Calculated properties

silicon, Ga–vacancy pair, charge-state-specific ground-state geometry | DFT-HSE06 | change in defect formation energy at -1.5% volumetric strain under hydrostatic deformation, charge state +1, Fermi level at the VBM: -48 meV | change in defect formation energy at +1.5% volumetric strain under hydrostatic deformation, charge state +1, Fermi level at the VBM: 17 meV | E_f(ε) − E_f(0) for charge state q = +1 with EF at the VBM, biaxial strain ε = +2% in the (001) plane, most favorable orientation: 132 meV | formation energy at -1% strain under [110] uniaxial stress relative to the unstrained crystal, charge state +1, energetically most favourable orientation, Fermi level at the valence band maximum: 35 meV | formation energy at +1% strain under [110] uniaxial stress relative to the unstrained crystal, charge state +1, energetically most favourable orientation, Fermi level at the valence band maximum: 39 meV